First-principles data

[optB88-vdW] tetragonal LiTaTi2 in P4/mmm, tetragonal (remark: doubtful: it includes the strain energy of another functional's geometry): formation energy = 0.22 eV per atom
[DFT-LDA] cubic TaW3 in Pm-3n, cubic: formation energy = 0.12 eV per atom
[HSE06 hybrid DFT] orthorhombic SnCu2La2 in Immm, orthorhombic: formation energy = -0.48 eV per atom
[AM05] YSeF in P63/mmc: formation energy = -2.93 eV per atom